DFT results

Formula & Case & Method & Remark & Result \\
\hline
SiO₂(101) (α-cristobalite, 4.9 single silanols/nm²) & band of the scissor of CH2 bonded to two C (one mode per cell) at the reacting site after the step O-H* + Ru(EtCp)(dmpd) → O-Ru(EtCp)* + Hdmpd (dmpd = 2,4-dimethylpentadienyl), A_cell = 1.6 nm² & GGA-PBEsol & such values missed their lab check in r2SCAN+rVV10; the product may have lower forms & harmonic vibrational frequency 1394 cm⁻¹ \\
Si(110) covered with hydrogen except at the reacting site & band of the bend of SiH bonded to three Si (4 modes per cell) at the reacting site before the step SiH3* → SiH* + H2(g) (at two bonded surface atoms (Si-SiH3 and Si-H)), A_cell = 1.3 nm² & rev-vdW-DF2 & - & intensity-weighted harmonic frequency ΣI_iω_i/ΣI_i 607 cm⁻¹ \\